- orthorhombic In3P2As (space group #44), (100) slab, 6.3 Å thick film: PBE0 calculated band gap 1.9 eV
- MgZnO2 (space group C2/m): MACE-MPA-0+D3(BJ) (machine-learned potential) volume 10 Å³/atom
- TiVO4 (space group I-4m2), (100) surface, 3.8 Å film: DFT (PBE) net magnetic moment 0.1 μB/atom
- cubic Laves phase Co2Ta, Pd_Co center, sublattice concentration 1/16: DFT-LDA (remark: doubtful: it includes the strain energy of another functional's geometry) substitution energy 0.7 eV